Computed values

Compound & Space group & Method & Result \\
\hline
LiMg3GaO5 & Cm & a calculation of effective masses (r²SCAN on HSE06's structure, without spin-orbit coupling) & lowest hole effective mass in any crystal direction 2.56 m_0; highest hole effective mass in any crystal direction 2.82 m_0; splitting between the top two valence bands at the VBM 0.34 eV; smallest vertical gap to the next band up among states near the conduction band edge 4.71 eV; minimum energy spacing between the highest and second-highest valence bands near the band edge 0.00 eV \\
In2AsSeBr & P3m1, #156 & a calculation of effective masses (r²SCAN on HSE06's structure, without spin-orbit coupling) & lowest hole effective mass in any crystal direction 0.64 m_0; splitting between the top two valence bands at the VBM 0.00 eV; smallest vertical gap to the next band up among states near the conduction band edge 1.47 eV; minimum energy spacing between the highest and second-highest valence bands near the band edge 0.00 eV; r2SCAN mean effective mass m* of the heavier carrier type 0.96 m_0 \\
arsenic triiodide (AsI3) & R-3, #148 & a calculation of effective masses (r²SCAN on HSE06+D3's structure, without spin-orbit coupling) & lowest hole effective mass in any crystal direction 1.51 m_0; highest hole effective mass in any crystal direction 1.75 m_0; splitting between the top two valence bands at the VBM 0.38 eV; smallest vertical gap to the next band up among states near the conduction band edge 0.01 eV; minimum energy spacing between the highest and second-highest valence bands near the band edge 0.07 eV; r2SCAN mean effective mass m* of the heavier carrier type 1.59 m_0 \\
tetragonal double perovskite strontium zinc tungstate & - & a calculation of effective masses (r²SCAN on HSE06's structure, without spin-orbit coupling) & lowest hole effective mass in any crystal direction 0.99 m_0; highest hole effective mass in any crystal direction 1.50 m_0; splitting between the top two valence bands at the VBM 0.05 eV; smallest vertical gap to the next band up among states near the conduction band edge 0.43 eV; minimum energy spacing between the highest and second-highest valence bands near the band edge 0.00 eV \\
SnMgGeO5 & C2/c, #15 & r2SCAN meta-GGA & lowest hole effective mass in any crystal direction 2.06 m_0; highest hole effective mass in any crystal direction 21.76 m_0; DOS effective mass m_d* for holes 8.42 m_0; splitting between the top two valence bands at the VBM 0.50 eV; minimum energy spacing between the highest and second-highest valence bands near the band edge 0.13 eV; absolute VBM offset between spin channels 0.00 eV \\
thallium tellurite (Tl2TeO3) & P3, #143 & a calculation of effective masses (r²SCAN on HSE06's structure, without spin-orbit coupling) & lowest hole effective mass in any crystal direction 0.61 m_0; highest hole effective mass in any crystal direction 1.19 m_0; splitting between the top two valence bands at the VBM 1.06 eV; smallest vertical gap to the next band up among states near the conduction band edge 1.17 eV; minimum energy spacing between the highest and second-highest valence bands near the band edge 0.95 eV \\
AlSr2SbO6 & R3, #146 & a calculation of effective masses (r²SCAN on HSE06's structure, without spin-orbit coupling) & lowest hole effective mass in any crystal direction 3.01 m_0; highest hole effective mass in any crystal direction 5.74 m_0; splitting between the top two valence bands at the VBM 0.24 eV; smallest vertical gap to the next band up among states near the conduction band edge 2.84 eV; minimum energy spacing between the highest and second-highest valence bands near the band edge 0.06 eV \\
ScLuK2S4 & P2/c, #13 & a calculation of effective masses (r²SCAN on HSE06's structure, without spin-orbit coupling) & lowest hole effective mass in any crystal direction 0.55 m_0; highest hole effective mass in any crystal direction 4.78 m_0; splitting between the top two valence bands at the VBM 0.00 eV; smallest vertical gap to the next band up among states near the conduction band edge 0.00 eV; minimum energy spacing between the highest and second-highest valence bands near the band edge 0.00 eV; r2SCAN mean effective mass m* of the heavier carrier type 0.79 m_0 \\
ordered In0.5Ga0.5N & P3m1, #156 & a calculation of effective masses (r²SCAN on HSE06's structure, without spin-orbit coupling) & lowest hole effective mass in any crystal direction 1.12 m_0; highest hole effective mass in any crystal direction 2.33 m_0; splitting between the top two valence bands at the VBM 0.00 eV; smallest vertical gap to the next band up among states near the conduction band edge 3.00 eV; minimum energy spacing between the highest and second-highest valence bands near the band edge 0.00 eV \\
strontium tellurate (SrTeO4) & P2/c, #13 & a calculation of effective masses (r²SCAN on HSE06's structure, without spin-orbit coupling) & lowest hole effective mass in any crystal direction 1.43 m_0; highest hole effective mass in any crystal direction 9.57 m_0; splitting between the top two valence bands at the VBM 0.17 eV; smallest vertical gap to the next band up among states near the conduction band edge 1.98 eV; minimum energy spacing between the highest and second-highest valence bands near the band edge 0.01 eV \\
Hf10Li11O12N9 & Immm, #71 & a calculation of effective masses (r²SCAN on HSE06's structure, without spin-orbit coupling) & lowest hole effective mass in any crystal direction 0.24 m_0; highest hole effective mass in any crystal direction 6.92 m_0; splitting between the top two valence bands at the VBM 0.03 eV; smallest vertical gap to the next band up among states near the conduction band edge 0.42 eV; minimum energy spacing between the highest and second-highest valence bands near the band edge 0.01 eV; absolute CBM offset between spin channels 0.00 eV \\
SrCdSn2O6 & R3 & a calculation of effective masses (r²SCAN on HSE06's structure, without spin-orbit coupling) & lowest hole effective mass in any crystal direction 1.63 m_0; highest hole effective mass in any crystal direction 12.04 m_0; splitting between the top two valence bands at the VBM 0.27 eV; smallest vertical gap to the next band up among states near the conduction band edge 4.29 eV; minimum energy spacing between the highest and second-highest valence bands near the band edge 0.05 eV \\
Pb3Se2Br2 & R-3m & a calculation of effective masses (r²SCAN on HSE06+D3's structure, without spin-orbit coupling) & lowest hole effective mass in any crystal direction 0.32 m_0; highest hole effective mass in any crystal direction 1.03 m_0; splitting between the top two valence bands at the VBM 1.02 eV; smallest vertical gap to the next band up among states near the conduction band edge 1.05 eV; minimum energy spacing between the highest and second-highest valence bands near the band edge 0.72 eV \\
CuTe2Br & P2_1/c, #14 & a calculation of effective masses (r²SCAN on HSE06+D3's structure, without spin-orbit coupling) & lowest hole effective mass in any crystal direction 1.20 m_0; highest hole effective mass in any crystal direction 2.30 m_0; splitting between the top two valence bands at the VBM 0.27 eV; smallest vertical gap to the next band up among states near the conduction band edge 0.12 eV; minimum energy spacing between the highest and second-highest valence bands near the band edge 0.00 eV \\
sodium lutetium sulfide (NaLuS2) & R-3m, #166 & a calculation of effective masses (r²SCAN on HSE06's structure, without spin-orbit coupling) & lowest hole effective mass in any crystal direction 0.60 m_0; highest hole effective mass in any crystal direction 4.84 m_0; splitting between the top two valence bands at the VBM 0.00 eV; minimum vertical separation between the two lowest conduction bands near the CBM (r2SCAN) 2.69 eV; minimum energy spacing between the highest and second-highest valence bands near the band edge 0.00 eV \\
GaSeCl & Pnnm, #58 & a calculation of effective masses (r²SCAN on HSE06+D3's structure, without spin-orbit coupling) & lowest hole effective mass in any crystal direction 1.03 m_0; highest hole effective mass in any crystal direction 4.41 m_0; splitting between the top two valence bands at the VBM 0.06 eV; smallest vertical gap to the next band up among states near the conduction band edge 0.36 eV; minimum energy spacing between the highest and second-highest valence bands near the band edge 0.00 eV \\